| Crystal | Symmetry | Case | Theory | Remark | Result |
|---|---|---|---|---|---|
| ZB InP | - | complex of a Be atom occupying an In lattice site and a P antisite on the In site, charge +1, atom: Be with 4 P at 2.19 to 2.49 Å, part of the defect | r²SCAN ΔSCF | such values missed their lab check, which had only other elements; one k-point can split like atoms by about 0.3 eV; functionals differ on Be's initial-state shifts | initial-state part of the Be 1s shift (relative to Be on In's site at charge -1) 0.63 eV; final-state (screening) part of the Be 1s shift (relative to Be on In's site at charge -1) 0.10 eV |
| C | Fd-3m | Al on C's site next to Be on C's site, charge -1, atom: Be with 6 C at 1.62 to 1.93 Å and 1 Al at 1.96 Å, part of the defect | r²SCAN ΔSCF | such values missed their lab check, which had only other elements; one k-point can split like atoms by about 0.3 eV; functionals differ on Be's initial-state shifts | initial-state part of the Be 1s shift (relative to Be on C's site at charge -2) 5.47 eV; final-state (screening) part of the Be 1s shift (relative to Be on C's site at charge -2) 0.08 eV |
| h-BN | P6_3/mmc | complex of a Be atom occupying a B lattice site and a N antisite on the B site, at the measured lattice, charge -1, atom: Be with 3 N at 1.54 to 1.56 Å, part of the defect | r²SCAN ΔSCF | such values missed their lab check, which had only other elements; functionals differ on Be's initial-state shifts | initial-state part of the Be 1s shift (relative to Be on B's site at charge -1) 0.25 eV; final-state (screening) part of the Be 1s shift (relative to Be on B's site at charge -1) -0.04 eV |